Calculated properties

crystal & space group & system & method & remark & result \\
\hline
rutile TiO$_{2}$ & P4$_{2}$/mnm, No. 136 & Au dopant on a Ti site, net spin 1 μB at charge -2 and 0 μB at charge -3, in a metastable form at charge -2 & DD-r2SCAN & depends on the cell's size; the host also self-traps holes; a lower state was found; such values missed their lab check & photon energy of vertical emission on hole capture at charge -3, if radiative 1.85 eV; vertical photoionization energy for hole emission from charge state -2 3.20 eV \\
diffusion of the pair of substitutional Mg and a vacancy on Cu sites along the (211) twin boundary in θ-CuAl2 & - & - & r2SCAN & not checked against measurements; the defect's lowest form includes an antisite, and might come apart; a path might leave an antisite behind; a lower path may exist & diffusion barrier along [01$\bar{1}$] 1.84 eV; in-plane diffusion barrier ⊥ [01$\bar{1}$] 1.84 eV; lowest-direction migration energy relative to bulk 0.73 eV; migration barrier in the easiest direction minus the bulk's, plus the segregation energy -0.23 eV \\
Pd-site Hf in amorphous Pd$_{80}$Si$_{20}$ & - & mean over sites & PBEsol on r2SCAN geometries & the same calculation in r2SCAN missed its lab check; a learned potential made the glass; some hops differ from the host atom's; sites were chosen for an easy hop of the host's atom & vacancy-hop activation energy relative to Pd self-diffusion (migration barrier difference minus binding energy) 0.18 eV \\
trigonal Ni$_{2}$Al$_{3}$ & P$\bar{3}$m1, No. 164 & Cr dopant on a Ni site, rich limits set by the pure elements or spontaneous vacancies, ignoring other compounds & optB86b-vdW on r2SCAN geometries & not checked against measurements & solution energy of Cr under Ni-rich conditions, relative to bulk Cr 2.59 eV; solution energy of Cr under Al-rich conditions, relative to bulk Cr 1.04 eV \\
cleavage of the Sn–O bond of the tin silicate cluster model Sn(OH)$_{3}$-OSi(OH)$_{3}$ by HF$_{2}$⁻ in water & - & 3 further explicit waters, etchant at 1 mol/L, a path on which the metal first binds the new group & ωB97M-V/SMD//B3LYP-D4 & this method missed its lab check; the metal has fewer neighbors than in many solids, so may react far more easily than its film; the metal may hold too few waters; ωB97M-V's barriers on metals are below measured ones; forms with a further bridge, which can be much lower, were left out & in vacuo electronic energy contribution to the free energy of activation at 25 °C 28.2 kJ/mol; continuum solvation term of the activation Gibbs energy ΔG‡ at 25 °C 26.6 kJ/mol; ΔZPE term of the free-energy barrier ΔG‡ at 25 °C -5.5 kJ/mol; thermal enthalpy contribution to the Gibbs free energy of activation at 25 °C 1.7 kJ/mol; −TΔS contribution to ΔG‡ at 25 °C -5.0 kJ/mol \\
cleavage of fluorine from surface-bound AlFI, with AlI and F both staying adsorbed, on NiAl(100) terminated by aluminum & - & - & RPBE//rev-vdW-DF2 & this method puts whole depositions too far uphill & surface reaction energy ΔE, each adsorbate in its own cell -0.66 eV \\
the reaction SiCl2* → SiCl* + Cl* on Si-terminated HfSi(210) (axes b < c < a) & - & - & harmonic transition-state theory on optB88-vdW//rev-vdW-DF2 & the same calculation in rev-vdW-DF2 missed its lab check on barriers & log10(k$_{f}$/s⁻¹) at 200 °C 12.2; log10(k$_{f}$/s⁻¹) at 300 °C 12.3; log10(k$_{f}$/s⁻¹) at 400 °C 12.4; common logarithm of the rate constant of the back reaction in s⁻¹ per site, at 300 °C and unit coverages 9.0; log10 of the reactive sticking coefficient at 300 °C 0.0 \\
polar orthorhombic ZrO$_{2}$ (No. 29) with 3.12% of the anions replaced by N and 1.56% of the O sites vacant to balance charge & - & (001) film at 0% biaxial strain, Zr32O61N2 cell, uniform polarization reversal with the polar and spacer layers swapping roles & LDA & the same calculation in r2SCAN+rVV10 missed its lab check; real films switch at far lower fields & ideal coercive field from the steepest point of the switching energy profile, forward 8.6 MV/cm; E$_{c}$,int from the path's maximum slope, backward direction 5.0 MV/cm \\
amorphous InGaO_x (In/Ga = 3/1) & - & O atom (of a hydroxyl; neighbours Ga at 2.11 Å (which has 6 O), In at 2.27 Å (6 O), In at 2.57 Å (6 O); H at 0.974 Å; 0.97 Å from the defect) at interstitial H (charge +1; as a hydroxyl; nearest metals Ga at 2.4 Å, In at 2.6 Å, In at 2.7 Å, In at 2.8 Å and In at 3.1 Å), 1 eV broadening, energy scale calibrated to ZnO's measured peak & LAK with a full core hole on r2SCAN geometries & such values missed their lab check; a learned potential made the glass & oxygen K-edge XAS onset (0.25 Mb cross-section threshold) 533.57 eV; E$_{centroid}$ (O K-edge XAS, 528–548 eV) 539.41 eV; O K-edge XANES peak energy (peak 1 of 3) 536.7 eV; absorption peak position E$_{peak}$ at the O K edge (peak 2 of 3) 541.3 eV; energy position of peak 3 of 3 in the O K-edge absorption spectrum 544.9 eV \\
gaseous NbF4(NHMe) & - & name: tetrafluoro(methylamido)niobium & CCSD(T)//ωB97X-D3(BJ) & not checked against measurements; the ion is at best metastable & adiabatic ionization energy 9.39 eV \\
OH-terminated α-cristobalite SiO$_{2}$(101) with 4.9 OH nm⁻² as single silanols & - & reaction O-SiH3* + iPrOH → O-SiH2(OiPr)* + H2 (co-reactant's ligand exchange; following O-H* + SiH3(NiPr2) → O-SiH3* + HNiPr2; the grafted Si is bonded to one O of the surface), 1.63 nm² cell & HSE06-D3(BJ)//r2SCAN+rVV10 & not checked against measurements & reactant adsorption energy (negative if bound) -0.89 eV; E$_{rxn}$ (non-interacting reactants to non-interacting products) -1.31 eV; ΔE$_{rxn}$ from separated reactants to products still adsorbed on the surface -1.38 eV; desorption energy of the gas-phase product 0.07 eV \\
near-interfacial O_i defect in the a-HfO$_{2}$/single-layer WS$_{2}$ heterostructure & - & 0.3 Å into the monolayer WS2 from interface 1, bonded to 3 Hf at charge +1, bonded to 3 Hf at charge -2 & HSE06+D3(BJ) & one site in one model; a metastable level; its depth differs with its charge; this method missed its lab check; includes rebonding & unrelaxed -1 → -2 transition level above the valence band of monolayer WS$_{2}$ 1.82 eV; relaxation energy after the vertical transition from charge -1 to -2 1.59 eV; ΔQ = (Σ m$_{i}$ ΔR_i²)^½ between charge states -1 and -2 8.5 amu^½ Å \\
bare Ir(111) & - & Cl atom (bonded to Si, and to Ir of the surface) of intact adsorbed SiMe2Cl2, coverage 0.98 per nm² & RPBE ΔSCF on r2SCAN+rVV10 geometries & not checked against measurements; at best metastable, as a reacted form is lower & core-level Cl 2p3/2 binding-energy shift (relative to Cl bonded to Si in gaseous SiMe2Cl2, after adding the adsorbate-free surface's work function) -1.06 eV \\
amorphous HfO2 on amorphous InGaZnO4 & - & Ga atom (bonded to 4 O at 1.79 to 1.92 Å; 2.7 Å from the defect's centre; 6.8 Å into the amorphous InGaZnO4 from the interface) at an O vacancy (charge +2; 6.3 Å into the amorphous InGaZnO4 from the interface) in a stack & PBEsol ΔSCF on HSE06 geometries & atoms' shifts narrowly missed their lab check; one small model of the interface; includes a wider rearrangement of the stack; atoms move off their sites & ΔE$_{B}$(Ga 2p) referenced to the average line position inside the a-InGaZnO$_{4}$ layer without the defect 0.19 eV; initial-state Ga 2p CLS vs. the mean line of the defect-free a-InGaZnO$_{4}$ interior 0.27 eV; final-state contribution to the Ga 2p core-level shift relative to the mean line inside defect-free amorphous InGaZnO$_{4}$ -0.08 eV \\
fluorinated monoclinic HfO$_{2}$(001), 7.6 nm⁻² bridging F, then 0.9 nm⁻² O swapped for 2 F each & - & recoil ejection of HfF from the surface, kick along the outward normal to the group HfF as a whole, which has 3 Hf-O and 3 Hf-F bonds to the surface and whose Hf lies 1.70 Å below the highest atom, 1.06 nm² cell at 0 K, one trajectory after a recoil of 16.03 eV, the departing fragment being the kicked atoms with any ligands that hung on them, less any that have broken away & r2SCAN molecular dynamics & may be off, as the trajectory didn't conserve energy well & rise of the departing fragment at 140.45 fs 3.53 Å; rise of the departing fragment at 171.56 fs 4.04 Å; rise of the departing fragment at 201.56 fs 4.52 Å; rise of the departing fragment at 231.56 fs 5.00 Å; rise of the departing fragment at 266.17 fs 5.53 Å; rise of the departing fragment at 303.17 fs 6.03 Å \\
amorphous InZnO_x (In/Zn = 1/3) & - & O atom (bonded to 4 Zn; 3.97 Å from the defect) at interstitial H (charge +1; as a hydroxyl; nearest metals Zn at 2.3 Å, Zn at 2.4 Å, Zn at 2.5 Å, Zn at 2.8 Å and In at 3.3 Å) & r2SCAN & not checked against measurements; a learned potential made the glass; includes a lasting rearrangement of the glass; without the cell's charged background, about 0.2 eV higher per unit of positive charge; with the core hole its sign may differ & initial-state O 1s core-level binding energy shift relative to the O average in the defect-free film -0.13 eV; initial-state O 1s core-level binding energy shift relative to the same atom in the defect-free structure 0.04 eV \\
corundum (Al$_{2}$O$_{3}$) & - & Ge dopant on an Al site neighboring a Cl dopant on an O site, charge -1, spin 1/2, about C1 symmetry, nucleus: O with 4 Al at 1.86 to 1.99 Å, 2.81 Å from the atom with the most spin & r2SCAN on HSE06 geometries & - & oxygen-17 quadrupole coupling constant (QCC) 2.21 MHz; net spin within the atom's Voronoi cell 0.050 electrons \\
amorphous In2O3 & - & O atom (of a hydroxyl; neighbours In at 2.22 Å (which has 6 O), In at 2.24 Å (4 O), In at 2.46 Å (6 O); H at 1.004 Å; 1.0 Å from the defect) at interstitial H (charge -1; as a hydroxyl; nearest metals In at 2.5 Å, In at 2.6 Å, In at 2.7 Å, In at 2.8 Å and In at 2.9 Å) & r2SCAN & not checked against measurements; a learned potential made the glass; it may ionize in a larger cell; metals trap two of the electrons, and in HSE06 such forms are almost never as stable as charge +1; includes a lasting rearrangement of the glass; without the cell's charged background, about 0.2 eV higher per unit of positive charge; with the core hole its sign may differ & initial-state O 1s core-level binding energy shift relative to the O average in the defect-free film 0.93 eV; initial-state O 1s core-level binding energy shift relative to the same atom in the defect-free structure 0.97 eV \\
hydroxylated m-ZrO$_{2}$($\bar{1}$11) at a bridging OH coverage of 4.5 nm⁻² & - & C atom (bonded to 3 H and N; C-N 1.45 Å) of intact adsorbed Zr(NEtMe)4, coverage 0.75 per nm² & HSE06 ΔSCF on r2SCAN+rVV10 geometries & its lab check passed, but had no case like this; a bond of the surface opens & E$_{B}$(C 1s) (adsorbate-free surface E$_{vac}$ = 0, calibrated to one experimental line) 290.44 eV \\
molybdenite (MoS$_{2}$) & P6$_{3}$/mmc, No. 194 & Ti dopant on a Mo site neighboring an O dopant on a S site, 2H polytype, at the measured lattice, charge 0, Cs symmetry, local vibrational mode: the highest of 4 & r2SCAN & - & harmonic frequency ω 561 1/cm; harmonic vibrational frequency with ¹⁸O substituted for ¹⁶O at the defect O atom 535 1/cm \\
O vacancy with added N near the amorphous Al$_{2}$O$_{3}$/amorphous InGaZn$_{4}$O$_{7}$ interface & - & 1.0 Å into the amorphous InGaZn4O7 from interface 1 & HSE06 & one site in one model; the glass itself may hold the carrier; a nearby site is lower; a lower state of another sort isn't counted; includes a wider rearrangement of the stack; an unsure charge correction; this method missed its lab check & (+5/+2) charge transition level above the VBM of amorphous InGaZn$_{4}$O$_{7}$ 0.96 eV \\
amorphous InZnO_x (In/Zn = 1/5) & - & Zn atom (bonded to 4 O; 2.61 Å from the defect) at an O vacancy holding two H (charge 0; as two H on metals; the missing O was bonded to 2 In and 2 Zn; nearest metals Zn at 2.1 Å, Zn at 2.1 Å, In at 2.2 Å, In at 2.8 Å and Zn at 3.2 Å) & r2SCAN & such values missed their lab check; a learned potential made the glass & ⁶⁷Zn quadrupolar coupling constant C_Q 26.0 MHz; η (EFG) 0.61 \\
first transition state in the aqueous cleavage of the Si-N bond of Si(SiH3)3-NHSiH3 (a cluster model of silicon-rich nitride) by HF with H3O⁺ & - & 3 further explicit waters, etchant at 1 mol/L, its parts already together, associative path; at this point: Si-F forms and 2 H transfers & ωB97M-V/SMD//B3LYP-D4 & - & Si–N(leaving group) Wiberg bond index 0.57; intrinsic atomic orbital (IAO) charge on the Si center 0.33 e; intrinsic atomic orbital (IAO) charge of the departing nitrogen -0.93 e; Wiberg bond index of the forming Si–F bond 0.12 \\
CO adsorbed on bare GaP(110) & - & coverage 0.80 per nm², intact & rev-vdW-DF2//r2SCAN+rVV10 & the same calculation in r2SCAN+rVV10 missed its lab check & E$_{slab}$+ads − E$_{slab}$ − E$_{ads}$,free -0.42 eV \\